Computed values

Q: What does r2SCAN+U give for CuFeF6 (P21/c)?
A: The density is 3.97 g/cm³ and the energy above competing phases is -1 meV/atom.

Task: estimate the r2SCAN+rVV10 result for BrCl₃ (#12).
Answer: density 2.84 g/cm³ and cohesive energy 1.42 eV/atom